Compound	System	Theory	Remark	Al 2p3/2 binding energy shift relative to the substrate peak [eV]	Al 2p3/2 core-level shift excluding final-state screening, relative to the same line of the substrate [eV]	Final-state relaxation term in BE(Al 2p3/2) − BE(substrate Al 2p3/2) [eV]
hydroxylated α-Al2O3(1-102), with 4.1 terminal OH and 4.1 bridging OH per nm²	Al atom (in C2H6Al; bonded to 2 C, and to 2 O of the surface) of reacted AlMe3 (split into C2H6Al (on Al and O) and CH3 (on Al)), coverage 0.82 per nm²	r2SCAN ΔSCF on r2SCAN+rVV10 geometries	its lab check passed, but had no case like this; other products may be lower	0.11	-0.02	0.13